Computed values

Calculations on a neutral vacant Ta site in TaNb$_2$Si$_2$ (P4/mbm, No. 127) (30-atom supercell) with r²SCAN yield a mean outward shift of the defect site's first shell of neighbours of -0.101 Å and a largest shift of a host atom of 0.107 Å.

Calculations on a neutral Hf-on-Ti antisite (site 3 of 3) in HfTi$_3$O$_8$ (Cm, No. 8) (36-atom supercell) with r²SCAN yield a mean outward shift of the defect site's first shell of neighbours of 0.076 Å and a largest shift of a host atom of 0.107 Å.

With r²SCAN, we obtain for a neutral vacant Ge site in Cs$_2$GeI$_4$ (I4/mmm, No. 139) (35-atom supercell) a mean outward shift of the defect site's first shell of neighbours of 0.105 Å and a largest shift of a host atom of 0.206 Å.

Calculations on a neutral vacant Ni site in cubic Laves phase GdNi$_2$ (24-atom supercell) with PBEsol yield a mean outward shift of the defect site's first shell of neighbours of 0.037 Å and a largest shift of a host atom of 0.057 Å.

Calculations on a neutral vacant Ag site (next to 6 Al and 3 Zr) in ZrAgAl (P31m, No. 157) (27-atom supercell) with r²SCAN yield a mean outward shift of the defect site's first shell of neighbours of -0.131 Å and a largest shift of a host atom of 0.291 Å.

With r²SCAN, we obtain for a neutral vacant Ag site in Ba$_2$AgZn$_4$Al$_3$ (P-4m2, No. 115) (40-atom supercell) a mean outward shift of the defect site's first shell of neighbours of -0.041 Å and a largest shift of a host atom of 0.066 Å.

Calculations on a neutral W vacancy (next to 6 Te) in W2MoSe2Te4 (P3m1) (36-atom cell) with r²SCAN+rVV10 yield a mean outward shift of the defect site's first shell of neighbours of -0.091 Å and a largest shift of a host atom of 0.290 Å.

Calculations on a neutral vacant Ag site in La$_5$Ag$_2$Sb (I4/mcm, No. 140) (32-atom supercell) with r²SCAN yield a mean outward shift of the defect site's first shell of neighbours of -0.064 Å and a largest shift of a host atom of 0.341 Å.

Calculations on a neutral vacant Sr site (9-fold site) in Sr$_3$InO (Pmma, No. 51) (30-atom supercell) with r²SCAN yield a mean outward shift of the defect site's first shell of neighbours of 0.643 Å and a largest shift of a host atom of 0.644 Å.

With r²SCAN, we obtain for a neutral Pd-on-Sn antisite in Pd$_4$Sn (Fdd2, No. 43) (30-atom supercell) a mean outward shift of the defect site's first shell of neighbours of -0.005 Å and a largest shift of a host atom of 0.055 Å.

With r²SCAN, we obtain for a neutral vacant Bi site in LiBaBi (P4/nmm, No. 129) (24-atom supercell) a mean outward shift of the defect site's first shell of neighbours of 0.074 Å and a largest shift of a host atom of 0.075 Å.

With PBEsol, we obtain for a neutral vacant Sn site (site 2 of 2) in Pb$_3$CdSn$_2$Te$_6$ (Pm, No. 6) (24-atom supercell) a mean outward shift of the defect site's first shell of neighbours of 0.083 Å and a largest shift of a host atom of 0.200 Å.

Calculations on a neutral vacant As site (site 5 of 5) in In$_6$AlAs$_5$Sb$_2$ (P1, No. 1) (28-atom supercell) with r²SCAN yield a mean outward shift of the defect site's first shell of neighbours of -0.228 Å and a largest shift of a host atom of 0.804 Å.

With r²SCAN, we obtain for a neutral vacant O site in quadruple perovskite LuFe$_4$Cu$_3$O$_{12}$ (40-atom supercell) (remark: doubtful) a mean outward shift of the defect site's first shell of neighbours of 0.020 Å and a largest shift of a host atom of 0.251 Å.

Calculations on a neutral Tl-on-Na antisite (site 2 of 2) in Na$_2$TlBiI$_6$ (R3, No. 146) (30-atom supercell) with r²SCAN yield a mean outward shift of the defect site's first shell of neighbours of 0.195 Å and a largest shift of a host atom of 0.243 Å.

Calculations on a neutral O vacancy (next to 3 Fe and 1 Mn) in CuMnFe4O8 (F-43m) (28-atom cell) with r²SCAN yield a mean outward shift of the defect site's first shell of neighbours of 0.061 Å and a largest shift of a host atom of 0.076 Å.

With HSE06, we obtain for a neutral Pd-on-Hg antisite in Rb$_2$PdHg$_2$Cl$_8$ (C2/m, No. 12) (26-atom supercell) a mean outward shift of the defect site's first shell of neighbours of -0.007 Å and a largest shift of a host atom of 0.937 Å.

Calculations on a neutral Pd-on-In antisite in MnPd$_6$In (P4/mmm, No. 123) (32-atom supercell) with r²SCAN yield a mean outward shift of the defect site's first shell of neighbours of -0.017 Å and a largest shift of a host atom of 0.019 Å.

With r²SCAN, we obtain for a neutral Be-on-Zn antisite in Be2ZnTe3 (Cc) (36-atom cell) a mean outward shift of the defect site's first shell of neighbours of -0.135 Å and a largest shift of a host atom of 0.139 Å.

With r²SCAN, we obtain for a neutral vacant Ti site in TiMo$_5$Ir$_2$ (P-4m2, No. 115) (32-atom supercell) a mean outward shift of the defect site's first shell of neighbours of -0.048 Å and a largest shift of a host atom of 0.138 Å.

Calculations on a neutral vacant Mg site in Mg$_2$Pd$_9$In (P4/mmm, No. 123) (24-atom supercell) with r²SCAN yield a mean outward shift of the defect site's first shell of neighbours of -0.039 Å and a largest shift of a host atom of 0.083 Å.

With r²SCAN, we obtain for a neutral vacant Hf site in HfSbTe (C2/m, No. 12) (30-atom supercell) a mean outward shift of the defect site's first shell of neighbours of 0.002 Å and a largest shift of a host atom of 0.127 Å.

With r²SCAN, we obtain for a neutral In vacancy (site 1 of 2) in MgTiCu4In2 (P4/mmm) (32-atom cell) a mean outward shift of the defect site's first shell of neighbours of -0.344 Å and a largest shift of a host atom of 0.344 Å.

Calculations on a neutral S vacancy (site 2 of 4) in K2B2S7 (P-1) (44-atom cell) with r²SCAN yield a mean outward shift of the defect site's first shell of neighbours of -0.493 Å and a largest shift of a host atom of 1.065 Å.